| formula | system | functional | remark | result |
|---|---|---|---|---|
| β-Si3N4(0001) with 6.0 NH2 and 6.0 NH per nm² | N atom (in Cl2H3N2Si; bonded to H, N and Si) of the adsorbed product of the step N-SiCl3* + N2H4 → N-SiCl2(NHNH2)* + HCl (earlier: SiCl4 binds at N-H and loses Cl as HCl), coverage 0.67 per nm² | r2SCAN+rVV10 | the product may have lower forms | r(N-H) 1.01 angstrom; N–N bond length 1.42 angstrom; r(N-Si) 1.70 angstrom; vertical distance above the highest heavy atom of the adsorbate-free surface 2.2 angstrom |
| amorphous In-Ga-Zn oxide (In:Ga:Zn = 3:2:1) | O atom (bonded to 1 In and 2 Ga; 3.90 Å from the defect) at an O vacancy (charge +2; the missing O was bonded to 2 In, 1 Ga and 1 Zn; nearest metals In at 2.3 Å, In at 2.3 Å, Ga at 2.3 Å, Zn at 2.4 Å and Ga at 3.6 Å) | DFT (r2SCAN) | such values missed their lab check; a learned potential made the glass; includes a lasting rearrangement of the glass | oxygen-17 quadrupolar coupling C_Q 4.56 MHz; EFG tensor asymmetry 0.85 |
| a 4-atom Re cluster on bare cubic TaN(100), distorted | lowest form found, unreacted with the surface | DFT (PBEsol) | the same calculation in r2SCAN+rVV10 missed its lab check; rests on an intact structure that is metastable against reacting with the surface; a soft, vacancy-free slab, unlike the real crystal | binding energy per atom relative to isolated adatoms (positive = bound) 1.51 eV; energy cost of splitting off one atom as an isolated adatom 2.49 eV; ΔE per atom relative to bulk metal 2.29 eV; E_bind per atom, free-atom reference (positive = stable) 6.50 eV; binding energy relative to separate adsorbed clusters of 2 and 2 atoms (positive if bound) 2.76 eV |
| gallium zinc oxide (amorphous, 1 Ga per 1 Zn) | Zn atom (bonded to 4 O; 2.69 Å from the defect) at interstitial H (charge -1; as H on metal; nearest metals Zn at 1.7 Å, Zn at 1.8 Å, Zn at 2.3 Å, Zn at 2.4 Å and Zn at 2.7 Å) | DFT (r2SCAN) | not checked against measurements; a learned potential made the glass; usually not the lowest form at this charge; includes a lasting rearrangement of the glass; without the cell's charged background, about 0.2 eV higher per unit of positive charge; with the core hole its sign may differ | initial-state contribution to the Zn 1s binding energy shift from the average over Zn atoms in the defect-free film -0.41 eV; initial-state contribution to the Zn 1s binding energy shift, referenced to the same atom with no defect present -0.06 eV |